corundum-type indium(III) oxide was studied in a thermal average over PBEsol's bands (fitted to HSE06's), where its m*_h,cond (HSE06 bands) equals 3.570 m₀.
HgCd₂S₃ [Cc, no. 9] was studied in a thermal average over PBEsol's bands (fitted to HSE06's, with spin-orbit coupling), where its m*_h,cond (HSE06 bands) equals 0.761 m₀.
Ga2AlN3 [Cmc21] (carriers: holes) was studied in a thermal average over PBEsol's bands (fitted to HSE06's, with spin-orbit coupling), where its m*_h,cond (HSE06 bands) equals 1.792 m₀.
Within a thermal average over PBEsol's bands (fitted to HSE06's, with spin-orbit coupling), chalcopyrite MgSnP₂ is found to have a m*_h,cond (HSE06 bands) of 0.660 m₀.
BaCu₂O₂ [I4₁/amd, no. 141] was studied in a thermal average over PBEsol's bands (fitted to HSE06's, with spin-orbit coupling), where its m*_h,cond (HSE06 bands) equals 1.521 m₀.
Within a thermal average over PBEsol's bands (fitted to HSE06's), rubidium niobate (RbNbO₃) [P4mm, no. 99] is found to have a m*_h,cond (HSE06 bands) of 1.534 m₀.
chalcopyrite copper aluminum disulfide [I4̄2d, no. 122] was studied in a thermal average over PBEsol's bands (fitted to HSE06's, with spin-orbit coupling), where its m*_h,cond (HSE06 bands) equals 1.289 m₀.
Within a thermal average over PBEsol's bands (fitted to HSE06's, with spin-orbit coupling), Rb₂TiTeO₆ [R3, no. 146] is found to have a m*_h,cond (HSE06 bands) of 13.82 m₀.